DFT results

According to PBEsol+SOC, Ni2AuSn4 (space group R-3m) has a phonon energy below which half of the resistivity at 77 K lies of 11 meV. According to DFT (r2SCAN), La2PdCuGe4 (space group Amm2) has a phonon energy below which half of the resistivity at 77 K lies of 10 meV.